r2SCAN predicts that MnRhSi [P-62m] has a magnetization of 1.12 T and a DOS spin polarization at EF of -20 %.
r2SCAN gives CaLa3In4 [P4/mmm] an average Bader charge of Ca of 1.30 e, an average Bader charge of La of 1.19 e and an average Bader charge of In of -1.22 e.